reaction Mo(acac)3(g) + 9/2 N2H4(g) → Mo(s) + 9 HCN(g) + 6 CO(g) + 15 H2(g), acac: acetylacetonate by rev-vdW-DF2 (remark: this method missed its lab check, putting depositions too far uphill) → reaction energy (electronic) 21.32 eV, Gibbs reaction energy at 200 °C, all gases at 1 bar each 0.53 eV, Gibbs reaction energy at 300 °C, all gases at 1 bar each -2.92 eV, Gibbs reaction energy at 400 °C, all gases at 1 bar each -6.39 eV
reaction Rh(EtCp)(cod)(g) + 9/4 CH3OH(g) → Rh(s) + 15/2 C2H4(g) + 9/4 CO(g), cod: 1,5-cyclooctadiene by rev-vdW-DF2 (remark: this method missed its lab check, putting depositions too far uphill) → reaction energy (electronic) 6.21 eV, Gibbs reaction energy at 200 °C, all gases at 1 bar each 0.23 eV, Gibbs reaction energy at 300 °C, all gases at 1 bar each -0.88 eV, Gibbs reaction energy at 400 °C, all gases at 1 bar each -1.98 eV
reaction Ru(cod)(CO)3(g) + 2 H2(g) → Ru(s) + 4 C2H4(g) + 3 CO(g), cod: 1,5-cyclooctadiene by rev-vdW-DF2 (remark: this method missed its lab check, putting depositions too far uphill) → reaction energy (electronic) 3.80 eV, Gibbs reaction energy at 200 °C, all gases at 1 bar each 0.25 eV, Gibbs reaction energy at 300 °C, all gases at 1 bar each -0.47 eV, Gibbs reaction energy at 400 °C, all gases at 1 bar each -1.17 eV
reaction 3/2 Zn(C2H5)2(g) + 1/2 [IrCl3]2(g) → Ir(s) + 3/2 ZnCl2(g) + 3/2 C2H4(g) + 3/2 C2H6(g) by rev-vdW-DF2 (remark: this method missed its lab check, putting depositions too far uphill) → reaction energy (electronic) -4.11 eV, Gibbs reaction energy at 200 °C, all gases at 1 bar each -5.69 eV, Gibbs reaction energy at 300 °C, all gases at 1 bar each -5.99 eV, Gibbs reaction energy at 400 °C, all gases at 1 bar each -6.30 eV